Simulation summary

Within r2SCAN+rVV10, atomic H adsorbed on bare Si0.5Ge0.5(100), with buckled dimers (p(2×2)) (areal density of adsorbates: 0.82 nm⁻²) (remark: one random arrangement of the alloy) is found to have a shortest bond from adsorbate H to surface Si of 1.49 Å.

Within rev-vdW-DF2, atomic H adsorbed on Si-terminated NiSi2(111) is found to have a shortest bond from adsorbate H to surface Si of 1.50 Å.